## Mn3Cr4CmO12 (Im-3)
r2SCAN+U results
mean on site force constant (Mn): 298 N/m
mean on site force constant (Cr): 375 N/m
mean on site force constant (Cm): 137 N/m
mean on site force constant (O): 225 N/m

## BaAg2GeS4 (I-42m)
r²SCAN results
strongest Raman line: 363 cm-1
strongest Raman line percent of area: 61
strongest Raman line efficiency: 2300 ×10⁻⁹ per cm per sr
total Raman efficiency: 3900 ×10⁻⁹ per cm per sr
mean electronic permittivity: 6.00